Calculated properties

* cubic spinel In2S4Zn, temperature: 900, bands: hse06, carriers: holes, doping: 19: AMSET without the carriers' screening of phonons (r²SCAN's bands fitted to HSE06's, with spin-orbit coupling) AMSET thermopower at 900 K for 10¹⁹ cm⁻³ hole doping 653 μV K⁻¹, p-type PF_max (AMSET, 900 K) 13.1 μW/(cm K²), AMSET best-axis power factor S²σ at optimal hole doping at 900 K 13.1 μW/(cm K²), AMSET p-type PF_best/PF_worst at 900 K and the optimal doping for the best axis 1.0, figure of merit zT at 900 K and optimal hole doping, using an assumed value of κ_l 0.93
* SiSe in Pnma: AMSET without the carriers' screening of phonons (r²SCAN's bands fitted to HSE06's, with spin-orbit coupling) AMSET thermopower at 900 K for 10¹⁹ cm⁻³ hole doping -1 μV K⁻¹, Fröhlich scattering rate for holes in the pristine material at 900 K 101.8 per ps, polar optical phonon (POP) fraction of intrinsic hole scattering at 900 K 57 %, p-type conductivity at p = 10¹⁹ cm⁻³ and 900 K (AMSET) 57 S/cm
* tetragonal AgLaOTe in P4/nmm, tetragonal, temperature: 900, bands: hse06, carriers: holes, doping: 19: AMSET without the carriers' screening of phonons (r²SCAN's bands fitted to HSE06's, without spin-orbit coupling) AMSET thermopower at 900 K for 10¹⁹ cm⁻³ hole doping 496 μV K⁻¹, p-type PF_max (AMSET, 900 K) 12.5 μW/(cm K²), AMSET best-axis power factor S²σ at optimal hole doping at 900 K 18.7 μW/(cm K²), AMSET p-type PF_best/PF_worst at 900 K and the optimal doping for the best axis 35.3, figure of merit zT at 900 K and optimal hole doping, using an assumed value of κ_l 0.75
* monoclinic As2Zn: AMSET without the carriers' screening of phonons (r²SCAN's bands fitted to HSE06's, with spin-orbit coupling) AMSET thermopower at 900 K for 10¹⁹ cm⁻³ hole doping 405 μV K⁻¹, Fröhlich scattering rate for holes in the pristine material at 900 K 49.0 per ps, polar optical phonon (POP) fraction of intrinsic hole scattering at 900 K 71 %, p-type conductivity at p = 10¹⁹ cm⁻³ and 900 K (AMSET) 75 S/cm
* monoclinic MgO4Te in P2/c, monoclinic, temperature: 900, bands: hse06, carriers: holes, doping: 19: AMSET (r²SCAN's bands fitted to HSE06's, with spin-orbit coupling) AMSET thermopower at 900 K for 10¹⁹ cm⁻³ hole doping 624 μV K⁻¹, p-type PF_max (AMSET, 900 K) 9.0 μW/(cm K²), AMSET best-axis power factor S²σ at optimal hole doping at 900 K 17.3 μW/(cm K²), AMSET p-type PF_best/PF_worst at 900 K and the optimal doping for the best axis 5.2, figure of merit zT at 900 K and optimal hole doping, using an assumed value of κ_l 0.66
* PbCu2O2 in C2/c, temperature: 900, bands: hse06, carriers: holes, doping: 19: AMSET without the carriers' screening of phonons (r²SCAN's bands fitted to HSE06's, with spin-orbit coupling) AMSET thermopower at 900 K for 10¹⁹ cm⁻³ hole doping 623 μV K⁻¹, p-type PF_max (AMSET, 900 K) 3.8 μW/(cm K²), AMSET best-axis power factor S²σ at optimal hole doping at 900 K 5.4 μW/(cm K²), AMSET p-type PF_best/PF_worst at 900 K and the optimal doping for the best axis 2.2, figure of merit zT at 900 K and optimal hole doping, using an assumed value of κ_l 0.32
* orthorhombic CaO3Zr: AMSET without the carriers' screening of phonons (r²SCAN's bands fitted to HSE06's, with spin-orbit coupling) AMSET thermopower at 900 K for 10¹⁹ cm⁻³ hole doping 694 μV K⁻¹, Fröhlich scattering rate for holes in the pristine material at 900 K 1119.7 per ps, polar optical phonon (POP) fraction of intrinsic hole scattering at 900 K 92 %, AMSET p-type PF_best/PF_worst at 900 K and the optimal doping for the best axis 1.6
* tetragonal Ag2CdSiTe4 in I-42m, tetragonal, temperature: 900, bands: hse06, carriers: holes, doping: 19: AMSET without the carriers' screening of phonons (r²SCAN's bands fitted to HSE06's, with spin-orbit coupling) AMSET thermopower at 900 K for 10¹⁹ cm⁻³ hole doping 424 μV K⁻¹, p-type PF_max (AMSET, 900 K) 16.4 μW/(cm K²), AMSET best-axis power factor S²σ at optimal hole doping at 900 K 18.0 μW/(cm K²), AMSET p-type PF_best/PF_worst at 900 K and the optimal doping for the best axis 1.4, figure of merit zT at 900 K and optimal hole doping, using an assumed value of κ_l 0.88
* Ga2SiTe in I-42d: AMSET without the carriers' screening of phonons (r²SCAN's bands fitted to HSE06's, with spin-orbit coupling) AMSET thermopower at 900 K for 10¹⁹ cm⁻³ hole doping 402 μV K⁻¹, Fröhlich scattering rate for holes in the pristine material at 900 K 48.4 per ps, polar optical phonon (POP) fraction of intrinsic hole scattering at 900 K 85 %, p-type conductivity at p = 10¹⁹ cm⁻³ and 900 K (AMSET) 94 S/cm
* tetragonal In3S6Sc in I41/amd, tetragonal, temperature: 900, bands: hse06, carriers: holes, doping: 19: AMSET without the carriers' screening of phonons (r²SCAN's bands fitted to HSE06's, with spin-orbit coupling) AMSET thermopower at 900 K for 10¹⁹ cm⁻³ hole doping 485 μV K⁻¹, p-type PF_max (AMSET, 900 K) 4.1 μW/(cm K²), AMSET best-axis power factor S²σ at optimal hole doping at 900 K 6.0 μW/(cm K²), AMSET p-type PF_best/PF_worst at 900 K and the optimal doping for the best axis 26.2, figure of merit zT at 900 K and optimal hole doping, using an assumed value of κ_l 0.34
* chalcopyrite As2BeSn in I-42d, tetragonal, temperature: 900, bands: hse06, carriers: holes, doping: 19: AMSET without the carriers' screening of phonons (r²SCAN's bands fitted to HSE06's, without spin-orbit coupling) AMSET thermopower at 900 K for 10¹⁹ cm⁻³ hole doping 440 μV K⁻¹, p-type PF_max (AMSET, 900 K) 72.1 μW/(cm K²), AMSET best-axis power factor S²σ at optimal hole doping at 900 K 73.3 μW/(cm K²), AMSET p-type PF_best/PF_worst at 900 K and the optimal doping for the best axis 1.0, figure of merit zT at 900 K and optimal hole doping, using an assumed value of κ_l 2.16
* Ag2ZnIn2S5 in C2221, temperature: 900, bands: hse06, carriers: holes, doping: 19: AMSET without the carriers' screening of phonons (r²SCAN's bands fitted to HSE06's, with spin-orbit coupling) AMSET thermopower at 900 K for 10¹⁹ cm⁻³ hole doping 549 μV K⁻¹, p-type PF_max (AMSET, 900 K) 7.0 μW/(cm K²), AMSET best-axis power factor S²σ at optimal hole doping at 900 K 9.1 μW/(cm K²), AMSET p-type PF_best/PF_worst at 900 K and the optimal doping for the best axis 2.4, figure of merit zT at 900 K and optimal hole doping, using an assumed value of κ_l 0.52